Computed values

Crystal, System, Functional, WBI of the As-Cl bond
aqueous [AsCl3] complex, "trigonal-pyramidal geometry, singlet state", ωB97M-V/SMD//B3LYP-D4 with no outer waters, 0.89